* tetragonal Sc2O (space group I4_1/amd, #141), (100)-oriented surface, 10.9-Å-thick slab: DFT-r2SCAN density of states within about 0.2 eV of the Fermi energy 0.706 states/eV per atom
* rhombohedral SrCu (space group R-3m, #166), (11-20)-oriented surface, 6.4-Å-thick slab: PET-MAD-S 1.6 (machine-learned potential) surface energy per unit area 0.7 J m⁻²
* cubic MgLaCuGa (space group F-43m, #216), neutral gallium vacancy defect (v_Ga), 32-atom supercell, elemental reference states: DFT-r2SCAN (remark: doubtful) formation energy 1.1 eV
* L12 CrPt3 (space group Pm-3m), Sb substituting for Cr, 1 in 8: DFT-r2SCAN (remark: doubtful) net magnetic moment of the simulation cell (spin only) 22.36 μB
* trigonal Ga3Al3P5Sb (space group P3m1, #156), silicon substitutional on aluminum (Si_Al) (site 1 of 3), 1/9 substitution: r2SCAN+SOC theoretical HOMO-LUMO gap 0.000 eV
* monoclinic VMo2 (space group P2_1/m, #11), (001)-oriented surface, 14.9-Å-thick slab: DFT-HSE06 (remark: doubtful: it includes the strain energy of another functional's geometry) surface energy per unit area 3.1 J m⁻²
* tetragonal Ru4CuAl5 (space group P4/mmm, #123): DFT-HSE06 theoretical VBM–CBM gap 0.0 eV
* monoclinic In3Ga2AlSb6 (space group P2, #3), neutral interstitial oxygen (O_i), 24-atom supercell, elemental reference states: DFT-HSE06 (remark: doubtful: it includes the strain energy of another functional's geometry) formation energy -2.0 eV
* orthorhombic Hf3GaC (space group Cmcm, #63): DFT (LDA) density of states within about 0.4 eV of the Fermi energy 0.588 states/eV per atom
* Y2PtAg (space group P4/mmm), neutral Ag-on-Y antisite, 32-atom cell: DFT-HSE06 density of states within about 0.4 eV of the Fermi energy 0.531 states/eV per atom
* hexagonal NbNi2 (space group P6_3/mmc, #194), (10-10)-oriented surface, 8.2-Å-thick slab: BEEF-vdW vacuum work function 4.4 eV
* B-vanadium pentoxide (space group C2/c, #15), carbon substitutional on oxygen (C_O) (site 1 of 3), 5% C-doped: DFT-PBEsol net magnetic moment of the simulation cell (spin only) 1.999 μB, largest on-site spin moment 0.731 μB